| Crystal | Space group | Theory | Result |
|---|---|---|---|
| rhombohedral TiVF₆ (titanium vanadium fluoride) | R3̄, #148 | r2SCAN+U shifted to the HSE06 gap | static refractive index n(0) 2.28; high-frequency relative permittivity 5.22; refractive index at a wavelength of 589 nm 0.05; double refraction at long wavelengths 0.059; optical birefringence at 589 nm 0.001; direct optical absorption onset E_onset at 1 μm⁻¹ 1.38 eV |
| Cs2MgH4 | I4/mmm | r2SCAN + spin-orbit coupling | VB spin splitting 0.00 meV; VB spin-splitting coefficient α 0.00 eV Å; conduction-band spin splitting 0.00 meV; SOC-induced spin-splitting parameter α (conduction band) 0.00 eV Å |